Calculated properties

r2SCAN predicts that SnGaAg2Ba (space group P4/nmm, No. 129) has a PDOS(EF) of barium 5d orbitals per eV per atom of Ba of 0.70, a PDOS(EF) of silver 4d orbitals per eV per atom of Ag of 0.074, a PDOS(EF) of gallium 4s orbitals per eV per atom of Ga of 0.043, a PDOS(EF) of gallium 4p orbitals per eV per atom of Ga of 1.07, a PDOS(EF) of tin 5s orbitals per eV per atom of Sn of 0.076 and a PDOS(EF) of tin 5p orbitals per eV per atom of Sn of 0.43.
r2SCAN gives In8PdY2 (space group P4/mmm, No. 123) a PDOS(EF) of yttrium 4d orbitals per eV per atom of Y of 0.49, a PDOS(EF) of palladium 4d orbitals per eV per atom of Pd of 0.19, a PDOS(EF) of indium 5s orbitals per eV per atom of In of 0.10 and a PDOS(EF) of indium 5p orbitals per eV per atom of In of 0.25.
r2SCAN gives AuPtLaSi2 (space group P4/nmm, No. 129) a PDOS(EF) of lanthanum 5d orbitals per eV per atom of La of 0.42, a PDOS(EF) of lanthanum 4f orbitals per eV per atom of La of 0.083, a PDOS(EF) of platinum 5d orbitals per eV per atom of Pt of 0.13, a PDOS(EF) of gold 5d orbitals per eV per atom of Au of 0.090 and a PDOS(EF) of silicon 3p orbitals per eV per atom of Si of 0.26.
r2SCAN gives Y3PtIn3Ge2 (space group P-62m) a PDOS(EF) of yttrium 4d orbitals per eV per atom of Y of 0.64, a PDOS(EF) of platinum 5d orbitals per eV per atom of Pt of 0.38, a PDOS(EF) of indium 5s orbitals per eV per atom of In of 0.096, a PDOS(EF) of indium 5p orbitals per eV per atom of In of 0.26, a PDOS(EF) of germanium 4s orbitals per eV per atom of Ge of 0.075 and a PDOS(EF) of germanium 4p orbitals per eV per atom of Ge of 0.14.